r²SCAN+rVV10 run on SrAgO₂ [Cmcm, #63] finished: minimum plasma frequency over polarization directions = 0.17 eV, fraction of incident solar radiation absorbed by a flat surface = 62 %, −Re(ε)/Im(ε) at a wavelength of 633 nm = 0.00, R at 633 nm = 43 %
r2SCAN run on Pd2GaSb [P-6m2], wavelength: 633, thickness: 10 finished: minimum plasma frequency over polarization directions = 5.36 eV, R at 633 nm = 54 %, −Re(ε)/Im(ε) at a wavelength of 633 nm = 0.48, L* colour parameter = 79, redness (a*) = -3, yellowness (b*) = -2
PBEsol run on CdCaLi [Imm2, #44], wavelength: 670, thickness: 10 finished: minimum plasma frequency over polarization directions = 3.70 eV, middle principal plasma frequency normalised by the highest = 0.95, R at 670 nm = 81 %, −Re(ε)/Im(ε) at a wavelength of 670 nm = 2.09, L* colour parameter = 90, redness (a*) = -1
r2SCAN run on Zn₅La₂Ca₃Se₄ [R3̄m, #166], wavelength: 633, thickness: 10 finished: minimum plasma frequency over polarization directions = 0.33 eV, R at 633 nm = 39 %, −Re(ε)/Im(ε) at a wavelength of 633 nm = 0.00, L* colour parameter = 68, redness (a*) = 0.00, yellowness (b*) = 9
PBEsol run on CuPtBa₂ [P6₃/mmc, #194], wavelength: 633, thickness: 10 finished: minimum plasma frequency over polarization directions = 3.04 eV, R at 633 nm = 39 %, −Re(ε)/Im(ε) at a wavelength of 633 nm = 0.00, L* colour parameter = 69, redness (a*) = 5, yellowness (b*) = -3
r2SCAN run on Ti₂Bi₂Po₂S₃ [P6̄m2, #187], wavelength: 633, thickness: 10 finished: minimum plasma frequency over polarization directions = 2.77 eV, R at 633 nm = 69 %, −Re(ε)/Im(ε) at a wavelength of 633 nm = 0.81, L* colour parameter = 80, redness (a*) = 14, yellowness (b*) = -6
PBEsol run on SnPtMg [F4̄3m, #216], wavelength: 633, thickness: 10 finished: minimum plasma frequency over polarization directions = 7.21 eV, optical transmission window width above the lowest-energy plasmon = 0.00 eV, R at 633 nm = 84 %, −Re(ε)/Im(ε) at a wavelength of 633 nm = 2.85, L* colour parameter = 87, redness (a*) = -2
r2SCAN run on HfScN₂ [I4₁/amd, #141] finished: minimum plasma frequency over polarization directions = 6.45 eV, fraction of incident solar radiation absorbed by a flat surface = 24 %, −Re(ε)/Im(ε) at a wavelength of 633 nm = 6.98, R at 633 nm = 90 %, difference in reflectivity between polarization directions at a wavelength of 633 nm = 4 points, middle principal plasma frequency normalised by the highest = 1
r²SCAN+rVV10 run on ReO₂F [Cmmm, #65] finished: minimum plasma frequency over polarization directions = 0.27 eV, fraction of incident solar radiation absorbed by a flat surface = 63 %, −Re(ε)/Im(ε) at a wavelength of 633 nm = 0.00, R at 633 nm = 37 %, visible light transmission (VLT) at 10 nm film thickness = 94 %, difference in reflectivity between polarization directions at a wavelength of 633 nm = 83 points
r2SCAN run on Cu₃Se₂ [P4̄2₁m, #113], wavelength: 633, thickness: 200 finished: minimum plasma frequency over polarization directions = 2.13 eV, middle principal plasma frequency normalised by the highest = 1, R at 633 nm = 18 %, −Re(ε)/Im(ε) at a wavelength of 633 nm = 0.00, L* colour parameter = 51, redness (a*) = 2
PBEsol run on Cu₄Na₃S₄ [P2/m, #10], wavelength: 633, thickness: 10 finished: minimum plasma frequency over polarization directions = 0.32 eV, optical transmission window width above the lowest-energy plasmon = 0.00 eV, R at 633 nm = 18 %, −Re(ε)/Im(ε) at a wavelength of 633 nm = 0.00, L* colour parameter = 52, redness (a*) = -2
r2SCAN run on ZrHCl [R3̄m, #166] finished: minimum plasma frequency over polarization directions = 0.99 eV, fraction of incident solar radiation absorbed by a flat surface = 56 %, −Re(ε)/Im(ε) at a wavelength of 633 nm = 0.00, R at 633 nm = 32 %, difference in reflectivity between polarization directions at a wavelength of 633 nm = 14 points